Simulation summary

## Ba2CuReO6 (space group R-3m)
DFT (r2SCAN) results
calculated band gap Eg: 0.8 eV

## Rb₄GaBr₅ (space group I4, tetragonal)
hybrid DFT (HSE06) results
calculated band gap Eg: 4.4 eV

## Ruddlesden-Popper Sr₃Fe₂O₆
hybrid DFT (HSE06) results
calculated band gap Eg: 3.3 eV

## Na₂Cu₃(SeO₃)₄·4H₂O (space group P2₁/c, monoclinic)
r2SCAN+U results
calculated band gap Eg: 2.4 eV

## CuPdSe (space group C2/m)
hybrid DFT (HSE06) results
calculated band gap Eg: 0.0 eV

## Sc3CAs (space group Cmcm)
DFT (r2SCAN) results
calculated band gap Eg: 0.0 eV

## AgNb2O6 (space group P21/c)
DFT (r2SCAN) results
calculated band gap Eg: 0.6 eV

## Pb3ZrTi2O9 (space group Cm)
hybrid DFT (HSE06) results
calculated band gap Eg: 3.4 eV